Simulation summary

With HSE06, we obtain for FeSr₂BaO₅ in #71 (↑↓↑↓ spin stacking of (110) planes) a highest spin moment of any atom of 2.060 μ_B.

With LAK, we obtain for Zn₃BeHg₂Mg₂S₈ in #6 (remark: doubtful: it includes the strain energy of another functional's geometry) a formation energy from the elements of -0.94 eV atom⁻¹.

With r2SCAN+D3(BJ), we obtain for C₁₀H₈BrSb₃O₂ in #11 a mean atomic volume of 14.0 Å^3/atom.

Calculations on Fe2S3N in C2/m (C2/m order with 0% unlike pairs) with r2SCAN yield a mean atomic volume of 13.0 Å^3/atom.

With sX-LDA, we obtain for osmium(VIII) oxide (OsO₄) in #121 a calculated Eg (direct) of 4.268 eV.

Calculations on C₈H₆I₂N₂ in #29 with LDA yield a hole conductivity effective mass (directional harmonic mean) of 2.168 m_0.

With optB86b-vdW, we obtain for AuPd₃Mg₄ in #166 a calculated bandgap of 0.00 eV.

Calculations on Sn₂Se in #194 with PBEsol yield a mean atomic volume of 25.6 Å^3/atom.